a free-standing (111) film of 5 cation layers cut from monoclinic (P21/c) HfO2, with 4 × (O replaced by NH) on each face per 49 Å² cell; r2SCAN+rVV10 (remark: not checked against measurements); bond length averaged over cation layer 1 as counted from each of the two surfaces 2.135 Å; bond length averaged over cation layer 2 as counted from each of the two surfaces 2.127 Å; bond length averaged over cation layer 3 as counted from each of the two surfaces 2.124 Å
corundum (Al₂O₃), ruthenium interstitial (Ruᵢ), total magnetic moment 1 μB for q = +3 and 0 μB for q = +2, metastable configuration at q = +3; DD-r2SCAN (remark: such values missed their lab check); vertical emission energy for radiative capture of an electron by the defect in charge state +3 6.21 eV; optical ionization energy (vertical) for electron detrapping from charge +2 8.54 eV; E_em for hole capture at q = +2 (vertical, if radiative) 1.61 eV; vertical photoionisation energy for hole release from charge state +3 3.94 eV
clean (111) surface of copper, tricarbonyl(2,3-dimethylbutadiene)ruthenium adsorbed on a full inhibitor layer of ethanol (bound by EtOH → C2H5O* + ½ H2; 4.7 per nm²), 1.48 nm² surface unit cell, gas-phase pressure of 10 Pa; transition-state theory on r2SCAN+rVV10 (remark: not checked against measurements; with estimated vibrations); log10 of the equilibrium fractional coverage by the intact molecule at 250 °C, ignoring reactions -10.7
α-quartz SiO2 (P3221), Al on Si's site next to interstitial Cu, charge +1, spin 1/2, about C1 symmetry, nucleus: Cu with 3 O at 1.86 to 1.99 Å, part of the defect and with the most spin; DD-PBE0 on HSE06 geometries (remark: transition-metal guests' couplings missed their lab check; much of the isotropic part may be the PAW potential's error; the orbital term is left out, and may be large); copper-63 isotropic hyperfine parameter -93.3 MHz
gas-phase dissociative electron attachment e⁻ + InMeF2 → InMeF⁻ + F; B2GP-PLYP-D3(BJ)//ωB97X-D3(BJ) (remark: not checked against measurements); thermochemical onset at 0 K 2.82 eV
dissociation of an isolated SiCl₃I molecule into SiCl₂I and Cl⁻ upon capture of a free electron; CCSD(T)//ωB97X-D3(BJ) (remark: not checked against measurements); thermochemical onset at 0 K 1.01 eV
Si–O bond-breaking step in the wet etching of SiO₂ (modeled by the SiF₃-OSi(OH)₃ cluster) by aqueous HF with H₃PO₄, explicit solvation by 3 extra waters, 1 molar etchant in preassociated form, associative channel; LC-ωPBE-D3(BJ)/SMD//B3LYP-D4 (remark: this method missed its lab check); Gibbs free energy of the fourth intermediate (adduct) relative to the separated reactants at 25 °C 26.3 kJ mol⁻¹; G(TS5, Si–O cleavage) − G(separated reactants) at 25 °C 35.5 kJ mol⁻¹; Gibbs free energy of the product complex relative to the separated reactants at 25 °C 17.6 kJ mol⁻¹
bare W(110), reaction Hf(OtBu)4 → Hf(OtBu)3* + OtBu* (Hf(OtBu)4 = tetrakis(tert-butoxo)hafnium) at a full inhibitor layer of acetylacetone (enol) (bound by Hacac → C5H7O2* + ½ H2; 2.7 per nm²), 1.48 nm² cell, gas at 10 Pa; transition-state theory on r2SCAN+rVV10 (remark: not checked against measurements; from a constrained structure, not a true saddle; the final products' energy is unknown; the inhibitors move aside, over an unknown barrier; with estimated vibrations); log10(r_net / s⁻¹) per site at 150 °C, competing reactions neglected -54.5; log10(r_net / s⁻¹) per site at 250 °C, competing reactions neglected -45.5; log10(r_net / s⁻¹) per site at 350 °C, competing reactions neglected -39.3
reaction N2H4* → 2 NH2* on Ir(111) precovered with 1.2 (MeCp) per nm², in-plane cell area 1.61 nm²; harmonic transition-state theory on optB88-vdW//rev-vdW-DF2 (remark: the same calculation in rev-vdW-DF2 missed its lab check on clean surfaces' barriers); decadic logarithm of the forward rate coefficient in s⁻¹ at 200 °C 9.6; decadic logarithm of the forward rate coefficient in s⁻¹ at 300 °C 10.0; decadic logarithm of the forward rate coefficient in s⁻¹ at 400 °C 10.3; base-10 logarithm of the per-site reverse rate constant in s⁻¹ at 300 °C and unit coverages 1.3
AlCpI2 adsorbed on Al/Ni-terminated NiAl(110); r2SCAN+rVV10//rev-vdW-DF2 (remark: the same calculation in rev-vdW-DF2 missed its lab check on binding energies; some starts fell apart, so it may be short-lived); harmonic Gibbs free energy of adsorption at 10 Pa and 200 °C -0.64 eV; harmonic Gibbs free energy of adsorption at 10 Pa and 300 °C -0.37 eV; harmonic Gibbs free energy of adsorption at 10 Pa and 400 °C -0.11 eV
the reaction Mo((CH3)3CN)2(N(CH3)2)2(g) + 9 H2(g) → Mo(s) + 2 N2(g) + 12 CH4(g); ωB97M(2) with measured sublimation enthalpies (remark: the same calculation in ωB97M-V missed its lab check); ΔH_rxn(298 K) -8.40 eV
clean TiN(100) surface, O atom (bonded to C; O-C 1.15 Å) of intact adsorbed W(CO)6, at a coverage of 0.86/nm²; r2SCAN on r2SCAN+rVV10 geometries; ground-state q_Bader(O) -1.14 e
exchange reaction Si(CH₃)₄(g) + AlH₃(g) → SiH(CH₃)₃(g) + AlH₂(CH₃)(g); PBE0-D3(BJ)//ωB97X-D3(BJ) (remark: not checked against measurements); 298 K reaction enthalpy 1.5 kJ mol⁻¹
rutile SnO₂, hydrogen-indium pair (Hᵢ–In_Sn), charge 0, atom: O with 2 Sn at 2.02 to 2.03 Å and 1 In at 2.14 Å, 2.1 Å from the defect; HSE06 ΔSCF on r2SCAN geometries (remark: such values missed their lab check); O 1s BE shift vs. pristine crystal -0.48 eV
[PdCl₃(H₂O)]⁻ dissolved in water, square planar, S = 0; B3LYP-D4/C-PCM with no outer waters; largest harmonic wavenumber 3787 1/cm
uncharged 180° domain wall in an SnS-type monolayer of SnSe, at -2% strain along the armchair axis with the other axis held, started between two rows, two walls per 6 cells; r2SCAN+rVV10 (remark: not checked against measurements; the wall may be at a saddle, and functionals differ widely); σ_DW (negative if stripe domains are more stable) 27.96 meV/Å; max. polar off-centering between DWs divided by the monodomain value 0.43
InGaZnO₄ (P2/m, no. 10), lithium-gallium pair (Li_Zn–Ga_Zn), ordered cations, ground-state configuration in each charge state; HSE06 (remark: not checked against measurements); (+/0) thermodynamic transition level above the valence band edge 0.30 eV; linear pressure coefficient of ε(+1/0) − E_VBM -26 meV/GPa; d(E_C − E_T)/dp, +1/0 level 50 meV/GPa
the Al adatom on Al-terminated D019 Al3Y(10-11), ideal cut, lowest-energy termination; PBEsol (remark: not checked against measurements; this ideal face wouldn't be stable in equilibrium); ΔE_f^eff vs. stoichiometric bulk at 300 °C 0.17 eV
single Ne atom on a freestanding 1H-WS₂ monolayer with one S vacancy in the top surface, translocation transition state; r2SCAN+rVV10; substrate deformation energy 3.09 eV; net magnetic moment 0.00 Bohr magnetons
layered Ruddlesden-Popper perovskite Ca₂TiO₄, Pbca phase, (001) film at a biaxial misfit strain of -2%; r2SCAN+rVV10 (remark: not checked against measurements); strain energy E_strain relative to the zero-stress cell 23.9 meV per formula unit; mean of the two in-plane principal stresses (tension taken as positive) -2.1 GPa
clean (0001) surface of cobalt, reaction MoCl5 → MoCl4* + Cl* at a full inhibitor layer of acetylacetone (enol) (bound by Hacac → C5H7O2* + ½ H2; 2.7 per nm²), less one molecule per cell,, 1.47 nm² surface unit cell, gas-phase pressure of 10 Pa; transition-state theory on rev-vdW-DF2//r2SCAN+rVV10 (remark: not checked against measurements; the product can fall back, so it assumes a further step that takes 1 s; with estimated vibrations); log10(r_net / s⁻¹) per site at 250 °C, competing reactions neglected -5.9; log10(r_net / s⁻¹) per site at 400 °C, competing reactions neglected -4.6; log10(r_net / s⁻¹) per site at 550 °C, competing reactions neglected -3.8
ferroelectric t-PbZr₀.₅Ti₀.₅O₃(001) (P4mm) between (001)-oriented aluminum plates with no voltage across them, 17 cation planes thick, ending in (Zr,Ti)O2, ordered alloy, fcc Al strained to fit the film, abrupt single-domain model, planes counted from the interface that the polarization points away from; r2SCAN+rVV10 (remark: not checked against measurements); DOS at the Fermi level in cation layer 13 0.00024 per eV per cation; DOS at the Fermi level in cation layer 14 0.00018 per eV per cation; DOS at the Fermi level in cation layer 15 0.0051 per eV per cation; DOS at the Fermi level in cation layer 16 0.0097 per eV per cation; DOS at the Fermi level in cation layer 17 0.38 per eV per cation
Rh (Fm3̄m, no. 225), substitutional Al-Al pair on Rh sites, 108-atom host supercell; r2SCAN; pair separation r(Al–Al) for the most stable structure identified 4.66 Å
3C-SiC, substitutional zinc on the silicon site (Zn_Si), ground-state configuration in each charge state; DD-r2SCAN (remark: not checked against measurements); (−/2−) thermodynamic transition level above the valence band edge 1.51 eV; linear pressure coefficient of ε(-1/-2) − E_VBM 3 meV/GPa; d(E_C − E_T)/dp, -1/-2 level -5 meV/GPa